When O vacancy close to the Si(001)/Al₂O₃ interface (in amorphous Al₂O₃, 5.4 Å from interface 1 (Al₂O₃ on the top Si(001) surface), site bonded to 4 Al) is calculated with r²SCAN (remark: one site in one model; one charge is only metastable; not converged with the cell's size; a lower structure may be missing; the same calculation in HSE06 missed its lab check), the defect level (+2/+1) above EV of silicon is 1.84 eV and the defect level (+2/0) above EV of silicon is 1.43 eV.

We ran scalar-relativistic CCSD(T) on an isolated neutral Cu–Y atom pair (lowest state found, head-on (180° c.m. scattering), c.m. energies) (remark: not checked against measurements) and found that its internuclear separation at closest approach for E = 1 eV is 1.892 Å, its internuclear separation at closest approach for E = 1000 eV is 0.603 Å and its internuclear separation at closest approach for E = 3000 eV is 0.4202 Å.

We ran harmonic transition-state theory on optB88-vdW//rev-vdW-DF2 on SiHF(ads) → SiH(ads) + F(ads) on TiSi₂(111) (C54 phase, Si termination, Si precoverage 17.6 nm⁻²) (supercell area of 1.36 nm²) (remark: the same calculation in rev-vdW-DF2 missed its lab check on clean surfaces' barriers; the surface itself rearranges; the layer rearranges into a lower form than its reference; an adsorbed state may be short-lived; the layer has a lower arrangement that the search missed; the search may have missed a lower arrangement of the layer) and found that its base-10 logarithm of the per-site reverse rate constant in s⁻¹ at 300 °C and unit coverages is 4.6.

We ran PBE0-D3(BJ)//ωB97X-D3(BJ) on the gas-phase dissociative electron attachment e⁻ + C6HF5 → C6HF4⁻ (SMILES Fc1[c]cc(F)c(F)c1F) + F (parent molecule: pentafluorobenzene) (remark: not checked against measurements) and found that its thermochemical threshold at 0 K is 2.93 eV.